{"compound": "fluorinated monoclinic ZrO2(-111), with 18.0 F per nm²", "system": "etch step *ZrF4 + *O + HF(g) + H2O(g) → *ZrF4-F + *O-H + H2O(g) (HF splitting its H-F bond over ZrF4 and O, with H2O as the proton's relay), at a site with one Zr that starts bonded to O at 1.97, O at 1.99, O at 2.24, F at 2.02, F at 2.07, F at 2.16 and F at 2.36 Å, 1.33 nm² cell", "method": "r2SCAN+rVV10", "remark": "the surface is metastable, as it has a lower form", "length of the new Zr-F bond in the product [Å]": 1.96, "length of the new O-H bond in the product [Å]": 1.00}